DFT results

An O atom (in C2H6GaO3; bonded to 2 O) of the adsorbed product of the step O-GaMe2* + O3 → O-GaMe(CH2-OOOH)* (earlier: GaMe3 binds at O-H and loses Me as CH4) on α-cristobalite SiO2(101) with 4.9 single silanols per nm² (coverage 0.61 per nm²) was studied in r2SCAN ΔSCF on r2SCAN+rVV10 geometries (remark: not checked against measurements; the product may have lower forms), where its initial-state part of the O 1s shift (relative to O bonded to 2 O in gaseous O3) equals -4.67 eV.